Computed values

1. chalcopyrite BeCN2 [I-42d]: r2SCAN atomic volume 6 Å³/atom
2. YAlC(110) surface [#63], 9.7 Å thin film: HISS workfunction 3.1 eV
3. MnGaGe [#139]: MACE-MPA-0 (machine-learned potential) atomic volume 15 Å³/atom
4. FeIr2Ni [I-4m2]: PBEsol density of states N(E) averaged over approximately E_F ± 0.2 eV 1.316 states/eV per atom, avg. Fermi velocity v_F 2.648 10⁵ m/s, spin polarization around the Fermi energy -19.67 %, isotropic shear modulus μ (Hill approximation) 140.0 GPa, modulus of elasticity (Hill average) 359.1 GPa, elastic tensor component C11 380.3 GPa
5. Cd2GeSiP4 [#82]: LDA E_f -0.2 eV per atom
6. delafossite CuAlO2(11-20) surface [#166], 8.5 Å thin film: r2SCAN-L computed E_g^dir 1.802 eV
7. Mn5Co6Si [Immm], (001) surface, 17.8 Å film: PBEsol density of states N(E) averaged over approximately E_F ± 0.2 eV 0.859 states/eV per atom, spin polarization around the Fermi energy 47.77 %, maximum site-projected spin moment 3.258 μB
8. W4STe7 [#8], Sb_Te (site 2 of 7), site fraction 1/14: rev-vdW-DF2 (remark: doubtful: it includes the strain energy of another functional's geometry) substitutional energy 1.0 eV